Simulation summary

Se_S adjacent to V_S in the same S plane, free-standing 2H-WS₂ single layer was studied in rev-vdW-DF2 (remark: not checked against measurements), where its pairing energy (neutral defects, positive = bound) equals 0.02 eV.